crystal  space group  system  theory  remark  result
H interstitial near the amorphous HfO2/amorphous SiO2 interface  -  distance to interface 2 = 2.5 Å, in a-SiO2, CN(O) = 1 at q = +1, CN(Si) = 1 at q = -1  HSE06 hybrid DFT  one site in one model; shallow levels aren't counted; includes a wider rearrangement of the stack  stable charge with the Fermi level at the VBM of amorphous HfO2 1 e; stable charge with the Fermi level at the CBM of amorphous HfO2 -1 e
gas-phase ion-pair formation e⁻ + Si(NMe2)3(OMe) → Si(NMe2)3⁺ + OCH3⁻ + e⁻  -  -  ωB97M-V//ωB97X-D3(BJ)  not checked against measurements  thermochemical threshold energy at 0 K 8.55 eV
reaction Ru(PhEt)* + O* → Ru(cyclo[C(CHCH3)CHCHCHCHCH])* + OH* on Ru(10-11)  -  PhEt: ethylbenzene  r2SCAN+rVV10//rev-vdW-DF2  the same calculation in rev-vdW-DF2 missed its lab check; the barrier may be too low, as DFT didn't follow the whole path  activation barrier from the separately adsorbed reactants 1.26 eV
isolated neutral Cr–Sb diatomic system  -  lowest-lying state found, measured from the free-atom dissociation limit  scalar-relativistic r2SCAN  not checked against measurements  interaction energy (1.3 Å apart) 47.60 eV; interaction energy (1.4 Å apart) 31.22 eV; interaction energy (1.5 Å apart) 20.38 eV; interaction energy (1.6 Å apart) 13.14 eV; interaction energy (1.8 Å apart) 4.545 eV; interaction energy (2 Å apart) 0.638 eV
α-quartz SiO2  P3221, no. 154  F–H complex (F_O–H_i), charge +1, spin 1/2, about C1 symmetry, nucleus: O with 2 Si at 1.61 to 1.62 Å, 2.48 Å from the atom with the most spin  HSE06 hybrid DFT  this charge is never the stable one  isotropic ¹⁷O hyperfine coupling a -13.6 MHz; axial ¹⁷O hyperfine coupling b (A∥ = a + 2b) -2.72 MHz; quadrupole coupling eQVzz/h of ¹⁷O -5.35 MHz; field-gradient asymmetry η 0.27; net spin on the atom (in its Voronoi cell) 0.014 electrons; net s spin on the atom (in its PAW sphere) 0.002 electrons
wurtzite GaN with Zn on 4.17% of the cation sites and Zr on 4.17% of the cation sites  -  stress-free, one quasi-random Ga44Zn2Zr2N48 cell, single domain  DFT (PBEsol)  not checked against measurements  elastic constant C11 325 GPa; elastic constant C12 129 GPa; elastic constant C13 99 GPa; elastic constant C33 350 GPa; elastic constant C44 85 GPa
a regular Si-O bond near the interface of SiO2 on Si(001)  -  0.7 Å into the amorphous SiO2 from interface 1, total charge 0, reaction: among the atoms of Si-O + H2O, a step that breaks O-H and forms Si-O and O-H  RPBE  one path at one site in one model; a more direct path may be much lower; not checked against measurements  reverse barrier 0.43 eV
Ta  Im-3m, no. 229  free-standing 3.04 nm thick (110) film, conduction along [001] at 300 K, 13 atomic planes thick  PBEsol + non-self-consistent spin-orbit coupling on rescaled r2SCAN geometries  not checked against measurements; a lower magnetic state may have been missed  ballistic conductance per width (Fermi level shifted by -0.2 eV) 73.7 G₀/nm; ballistic conductance per width (Fermi level shifted by -0.1 eV) 70.9 G₀/nm; ballistic conductance per width (Fermi level shifted by +0.1 eV) 62.6 G₀/nm; ballistic conductance per width (Fermi level shifted by +0.2 eV) 59.3 G₀/nm
S substituting for Al at the NiAl(110)/Si-terminated 3C-SiC(111) coincidence interface  -  one impurity atom per 1.16 nm², near-coincidence match of 10:14 surface cells, in-plane rotation 10.9°, misfit accommodated by straining SiC 1.4% and -0.6%  r2SCAN meta-GGA  not checked against measurements; an idealized interface, with no sites tried inside the SiC  segregation energy from a substitutional site in bulk NiAl (negative if bound) (most stable site) -2.02 eV
an isolated pair of neutral Mo and Sb atoms  -  lowest electronic state found, relative to the separate atoms  scalar-relativistic CCSD(T)  not checked against measurements  interaction energy (0.8 Å apart) 609.5 eV; interaction energy (0.9 Å apart) 380.3 eV; interaction energy (1 Å apart) 247.7 eV; interaction energy (1.1 Å apart) 164.9 eV; interaction energy (1.2 Å apart) 110.6 eV; interaction energy (1.3 Å apart) 74.37 eV
Σ99 (771)[1-10] symmetric tilt grain boundary in fcc Al  -  -  LAK + Landauer transport  the same calculation in r2SCAN missed its lab check  specific resistance 0.262 fΩ m²; mean electron reflection probability 26.0 %; Landauer conductance per area 0.9916 ×10¹⁵ S/m²
A-type La2O3  -  O monovacancy (VO), charge +1, spin 1/2, on the O site with 6 La at a mean 2.73 Å, about D3d symmetry, nucleus: La with 7 O at 2.35 to 2.75 Å, 3.82 Å from the atom with the most spin, mean of 6 alike  HSE06 hybrid DFT  the isotropic part lacks core polarization  isotropic ¹³⁹La hyperfine coupling a 10.0 MHz; axial ¹³⁹La hyperfine coupling b (A∥ = a + 2b) 0.17 MHz
a-In–Ga–Zn–O with cation ratio In:Ga:Zn = 1:1:4  -  Zn atom (neighbours O at 1.93, 1.97 and 2.03 Å; nearest metal Zn at 2.89 Å; 1.68 Å from the defect) with the most spin in its sphere at an O vacancy (charge +1; the missing O was bonded to 1 In and 3 Zn; nearest metals Zn at 1.7 Å, Zn at 1.9 Å, In at 2.1 Å, Zn at 2.5 Å and Ga at 3.6 Å)  LAK on r2SCAN geometries  not checked against measurements; a learned potential made the glass; it may ionize in a larger cell; the isotropic part lacks core polarization; this form is never the stable one in HSE06  isotropic ⁶⁷Zn hyperfine coupling 234 MHz; principal ⁶⁷Zn hyperfine value (smallest in size) 223 MHz; principal ⁶⁷Zn hyperfine value (middle in size) 228 MHz; principal ⁶⁷Zn hyperfine value (largest in size) 251 MHz
clean (111) surface of copper  -  reaction Ru(tmm)(CO)3 → Ru(CO)3* + tmm* (Ru(tmm)(CO)3 = tricarbonyl(trimethylenemethane)ruthenium) at a full inhibitor layer of butylamine (bound by BuNH2 → C4H10N* + ½ H2; 6.1 per nm²), 1.48 nm² slab cell, gas phase at 10 Pa  transition-state theory on rev-vdW-DF2//r2SCAN+rVV10  not checked against measurements; a surface atom is drawn up, over an unknown barrier; from a constrained structure, not a true saddle; its electronic state is in doubt; the final products' energy is unknown; with estimated vibrations  log10 of the net rate per site in s⁻¹, ignoring competing reactions (150 °C) -36.2; log10 of the net rate per site in s⁻¹, ignoring competing reactions (250 °C) -29.3; log10 of the net rate per site in s⁻¹, ignoring competing reactions (350 °C) -24.7
zinc blende Ga0.75Sc0.25N with B on 12.5% of the cation sites  -  stress-free, one quasi-random Ga30Sc12B6N48 cell  r2SCAN meta-GGA  not checked against measurements  energy relative to the wurtzite phase 41.8 meV per formula unit
non-crystalline In-Zn oxide of metal composition In:Zn = 1:2  -  O atom (bonded to 1 In and 3 Zn; 2.60 Å from the defect) at interstitial H (charge -1; as H on metal; nearest metals Zn at 1.7 Å, Zn at 1.8 Å, In at 2.1 Å, Zn at 3.1 Å and Zn at 3.7 Å)  LAK on r2SCAN geometries  such values missed their lab check; a learned potential made the glass; usually not the lowest form at this charge  quadrupole coupling C_Q of ¹⁷O -2.72 MHz
baddeleyite-type HfO2  -  Ti–N complex (Ti_Hf–N_i), charge -1, at a 3-fold site of O, C1 symmetry, local vibrational mode: the only one, mainly a stretch of O-N  r2SCAN meta-GGA  the structure may be metastable in r2SCAN  share of the mode's kinetic energy (on the defect's N) 0.54; share of the mode's kinetic energy (on an O 1.46 Å from the defect's N) 0.42
amorphous In-Ga-Zn oxide (In:Ga:Zn = 4:1:1)  -  O atom (bonded to 2 In and 1 Ga; 3.00 Å from the defect) at an O vacancy holding one H (charge -1; as H on metal; the missing O was bonded to 2 In and 2 Ga; nearest metals Ga at 1.8 Å, Ga at 2.2 Å, In at 2.3 Å, In at 2.3 Å and Ga at 3.4 Å)  LAK on r2SCAN geometries  such values missed their lab check; a learned potential made the glass; the structure isn't a minimum in HSE06; it may ionize in a larger cell; metals trap two of the electrons, and in HSE06 such forms are almost never as stable as charge +1  quadrupole coupling C_Q of ¹⁷O 3.74 MHz
oxygen vacancy (V_O) close to the interface between amorphous Al2O3 and amorphous InGaZnO4  -  a-InGaZnO4 side, 1.6 Å from interface 2, local coordination 2 In + 2 Zn  TASK  one site in one model; shallow levels aren't counted; includes a wider rearrangement of the stack; a lower structure may be missing  stable charge with the Fermi level at the VBM of amorphous InGaZnO4 2 e; stable charge with the Fermi level at the CBM of amorphous InGaZnO4 0.00 e
the aqueous cleavage of the Si-Ge bond of Si(GeH3)F2-GeH3 (a cluster model of SiGe) by F⁻  -  3 further explicit waters, etchant at 1 mol/L, an alternative to the lowest path found, associative path  LC-ωPBE-D3(BJ)/SMD//B3LYP-D4  this method missed its lab check; rough, as a constrained structure stands in for a saddle; ωB97M-V's barriers for Ge and SiGe are far above those from measured etch rates  Gibbs energy barrier at 25 °C (largest rise from the reactants or any minimum reached first) 61.1 kJ/mol
gaseous GaF2(NH2)  -  name: amidodifluorogallium  r2SCAN-D4//ωB97X-D3(BJ)  not checked against measurements  adiabatic ionization energy 10.13 eV; adiabatic electron affinity 1.09 eV; anion vertical detachment energy 2.11 eV
W  Im-3m, no. 229  C at an interstitial site (C_i)  r2SCAN meta-GGA  -  relaxation volume (216-site supercell) 8.5 Å³; distance from the defect atom to the nearest W atom 1.94 Å; Bader charge of the C defect atom -1.73 e
beta-Mn-type Mo3Al2C  -  DFT-r2SCAN optimised crystal structure  LAK + Boltzmann transport with a constant relaxation time  the same calculation in r2SCAN missed its lab check on Hall coefficients for a constant mean free path  ordinary weak-field Hall coefficient at 295 K (negative if electron-like) 12.6 ×10⁻¹⁰ m³/C
zincite (ZnO)  -  H-for-O substitution (HO), defects of charge +1 at 1×10²⁰ cm⁻³, 300 K, single-mode relaxation time approximation, no scattering by free electrons or holes  HSE06 (partly with r2SCAN force constants) + T-matrix and Boltzmann transport  the same calculation in r2SCAN missed its lab check on dopants that give free carriers; the defect's scattering is probably a little low; rough, as an atom is too loosely held to be harmonic  phonon frequency (below which 50% of the heat is carried) 2.4 THz; phonon mean free path (below which 50% of the heat is carried) 40 nm
isolated neutral Ga–W diatomic system  -  lowest-lying state found, measured from the free-atom dissociation limit  scalar-relativistic CCSD(T)  not checked against measurements; lacks spin-orbit coupling, which matters here; less sure, as one determinant describes the pair poorly  interaction energy (1.6 Å apart) 11.42 eV
hydroxylated α-Al2O3(0001) with 15.3 bridging OH/nm²  -  reaction O-H* + O-TiCl3* → (O)2TiCl2* + HCl (later ligand exchange; following O-H* + TiCl4 → O-TiCl3* + HCl; the grafted Ti is bonded to one O and two OH of the surface), 1.37 nm² slab cell  transition-state theory on HSE06-D3(BJ)//r2SCAN+rVV10  r2SCAN+rVV10 missed its lab check on barriers; the products lie above the transition state  log10 of the rate constant of crossing the barrier in s⁻¹ (100 °C) -0.3; log10 of the rate constant of crossing the barrier in s⁻¹ (200 °C) 2.5; log10 of the rate constant of crossing the barrier in s⁻¹ (300 °C) 4.3; log10 of the rate constant of crossing the barrier in s⁻¹ (400 °C) 5.6
BH2Cl adsorbed on Rh(111)  -  -  detailed balance with unit sticking on optB88-vdW//rev-vdW-DF2  the same calculation in rev-vdW-DF2 missed its lab check on binding energies; some starts fell apart, so it may be short-lived  log10 of the desorption rate constant in s⁻¹ (200 °C) -5.5; log10 of the desorption rate constant in s⁻¹ (300 °C) -1.7; log10 of the desorption rate constant in s⁻¹ (400 °C) 1.0
Si-Si bond oxidation by Br2 in water (silicon cluster model Si(SiH3)F2-SiH3)  -  extra explicit H2O: 3, etchant: 1 mol/L, mechanism: one-step oxidation  r2SCAN-D4/SMD//B3LYP-D4  this method missed its lab check  Gibbs energy barrier at 25 °C (largest rise from the reactants or any minimum reached first) 63.5 kJ/mol; log10 of the Eyring rate per bond in s⁻¹ (25 °C, 1 mol/L of etchant) 1.7
gas-phase reaction SnF4(NH3) → SnF4 + NH3  -  -  ωB97M-V//PBE0-D3(BJ)  not checked against measurements  bond dissociation enthalpy at 298 K 115.4 kJ/mol; Gibbs energy of reaction at 298 K and 1 bar 75 kJ/mol; Gibbs energy of reaction at 500 K and 1 bar 48 kJ/mol; Gibbs energy of reaction at 700 K and 1 bar 20 kJ/mol
CH3CH(CH3)NCHCH surface species on a NiSi2(111) slab with silicon termination  -  -  rev-vdW-DF2  -  shortest bond from adsorbate C to surface Si 1.85 Å; shortest bond from adsorbate N to surface Si 1.78 Å; longest C-C bond length within the adsorbate 1.53 Å; longest C-N bond length within the adsorbate 1.49 Å
Si(100)-(2×1), with one H on each dimer atom  -  etch step (*Si)SiBr3 → *SiBr + SiBr2(g) (SiBr2 leaving; once the site has reacted with 2 HBr), 1.18 nm² cell  r2SCAN+rVV10  may include the relief of strain in an etched pit  zero-point correction to the reaction energy (to the separated products) -0.05 eV
Sr single atom on suspended monolayer h-BN with a single V_N defect  -  at the site where it settles coming from above  r2SCAN+rVV10  this method missed its lab check  height above the sheet's mid-plane 2.48 Å